* Fe3VSi4 [R3, rhombohedral]: DFT-r2SCAN D(EF) 0.45 per eV per atom
* V3C [Pnma, orthorhombic]: DFT-r2SCAN C-site Vzz -0.70 ×10²¹ V/m², ηQ(C) 0.31
* ULaSe4 [C2/m, monoclinic]: r2SCAN+rVV10 shifted to the HSE06 gap n∞ 2.75, high-frequency dielectric constant 7.58, n(589 nm) 3.44, long-wavelength Δn 0.305, refractive-index anisotropy at 589 nm 0.616, photon energy at which the direct absorption coefficient reaches 1 μm⁻¹ 1.82 eV
* TlCu2PdCl8 [P-1]: r2SCAN+rVV10 atomic volume 23.8 Å³/atom
* Y3AsSe6 [Cmc21, orthorhombic]: r2SCAN+rVV10 electron effective mass 0.65 m_e
* HfZrCuZn [F-43m]: DFT-r2SCAN theoretical Eg (with SOC) 0.00 eV
* CrLa6Ge2S14 [P1, triclinic]: DFT-r2SCAN normalized first moment of the occupied Ge 4s projected density of states about the VBM -11.34 eV, number of electrons in occupied 4p states per Ge atom 2.1, number of electrons in occupied 3p states per S atom 4.6, normalized first moment of the occupied S 3p projected density of states about the VBM -3.50 eV
* Fe8Zn [I4/mmm]: DFT-r2SCAN bulk modulus 163 GPa
* BaAgMgF7 [P21/c]: r2SCAN shifted to the HSE06 gap photon energy at which the direct absorption coefficient reaches 1 μm⁻¹ 2.90 eV, theoretical E_onset − Eg 0.01 eV, photon energy at which the direct absorption coefficient reaches 10 μm⁻¹ 3.08 eV, 589 nm absorption coefficient due to k-conserving transitions 0.00 per μm, limiting efficiency of a 0.5-micrometre-thick solar cell based on the direct absorption spectrum 4.6 %
* Ti6C3O2N [C2/m, monoclinic]: DFT-r2SCAN number of electrons in occupied 2p states per N atom 4.2, centroid of the occupied N 2p PDOS (EF = 0) -5.16 eV
* NiCo4Sc5 [P4/mmm, tetragonal]: DFT-r2SCAN ⟨ε2^inter⟩ (800–2500 nm) 20
* C16H13N3O2 [P-1]: r2SCAN+rVV10 shifted to the HSE06 gap n∞ 1.84, high-frequency dielectric constant 3.39, n(589 nm) 1.91, long-wavelength Δn 0.402, refractive-index anisotropy at 589 nm 0.475, νd 13
* NbRbS6 [Cc, monoclinic]: r2SCAN+rVV10 electron density-of-states effective mass 6.4 m_e, effective density of states in the conduction band at 300 K 4.1e+20 per cm³, CB1–CB2 separation 0.05 eV, hole effective mass mh* 5.3 m_e, mdh* 7.0 m_e, valence band effective density of states Nv at 300 K 4.6e+20 per cm³
* FeCaP4O12 [C2/c, monoclinic]: r2SCAN+U net magnetic moment μ 0.00 Bohr magnetons per atom
* Al5CuY3 [P-62m, hexagonal]: DFT-r2SCAN ⟨ε2^inter⟩ (800–2500 nm) 30
* TiZr2N [Immm, orthorhombic]: DFT-r2SCAN CIE 1976 lightness 77, colour parameter a* 0.00, b* (CIELAB color) 4, chroma (C*ab) 4